Computed values

rhombohedral NiPtF2(11-20) surface (R-3m), 8.4 Å film
functional: HSE06
net spin moment: 0.63 μB per atom

trigonal Na2KCsTe2(11-20) surface (P-3m1), 10.7 Å film
functional: HSE06
EA: 1.91 eV

monoclinic NbTe4 (C2/c), In_{Nb} defect, 1 in 6
functional: SevenNet-0 (machine-learned potential)
energy of substitution: 1.20 eV

TiN
functional: PBEsol+DMFT
largest lasting magnetic moment of any d shell in the paramagnetic regime: 0.089 μ_B
largest instantaneous d-shell moment m_inst: 1.426 μ_B

ThCr2Si2-type BaRu2As2 (I4/mmm), (101) surface, 11.8 Å film
functional: vdW-DF
remark: doubtful: it includes the strain energy of another functional's geometry
surface energy per unit area: 1.17 J/m2

rhombohedral Bi8Te3 (R-3m)
functional: GFN1-xTB (tight binding)
polycrystalline shear modulus in the Voigt-Reuss-Hill approximation: 29.43 GPa
Young's modulus E in the Hill approximation: 77.37 GPa
C11: 107.1 GPa
C12: 43.64 GPa
C13: 60.38 GPa
C33: 83.59 GPa

Hf2Pt3Se5Te5 (Cm), Cl substituting for Se (site 1 of 5), 1 in 10
functional: r²SCAN
remark: doubtful: it includes the strain energy of another functional's geometry
energy of substitution: 0.10 eV

rhombohedral TcCsCl6 (R-3m), neutral V_{Tc} defect, 32-atom cell
functional: LDA
near-Fermi-level density of states (DOS, window half-width ≈ 0.4 eV): 1.169 states/eV per atom